Simulation summary

Within HSE06+D3(BJ), InSbS3 (Cmc21) is found to have an effective mass of electrons of 0.30 m0.
Within PBEsol, Zn4S2SeTe (R3m) (remark: doubtful: the gap is so narrow that the bands may be inverted) is found to have an effective mass of electrons of 0.11 m0.
Within LDA, CaMg5N4 (C2) is found to have an effective mass of electrons of 0.17 m0.
Within HSE06, CsRb3Se2 (P-4m2) is found to have an effective mass of electrons of 0.33 m0.